Q: What does SOGGA give for Li substituting for Ca in CaCu2O3 (Pmmn) (1 in 8)?
A: The DOS near EF (about ±0.4 eV) is 0.266 states/eV per atom.

Task: estimate the r2SCAN result for a neutral Mn-on-Fe antisite in CuMnFe4O8 (F-43m) (28-atom cell).
Answer: DOS near EF (about ±0.4 eV) 0.408 states/eV per atom, near-EF spin polarization 46.31 %, net spin magnetic moment per cell 46.77 Bohr magnetons and maximum local spin moment 4.154 Bohr magnetons

Q: What does PBEsol give for V_{Au}^0 (14-fold site) in Ti3Au4 (I4/mmm) (35-atom supercell)?
A: The DOS near EF (about ±0.4 eV) is 0.679 states/eV per atom, the near-EF spin polarization is 7.67 %, the net spin magnetic moment per cell is 1.723 Bohr magnetons and the maximum local spin moment is 0.320 Bohr magnetons.

Q: What does HSE12 give for YScSb2 (R-3m)?
A: The DOS near EF (about ±0.4 eV) is 0.097 states/eV per atom.